| crystal | case | method | total mass-weighted distortion ΔQ (0/-1) [amu^½ Å] | peak atomic displacement for the 0/-1 charge-state pair [angstrom] |
|---|---|---|---|---|
| c-Si | Au_Si–O_i, spin-polarized, total moment 1 μB at charge state 0 and 0 μB at charge state -1 | HSE06 | 1.81 | 0.10 |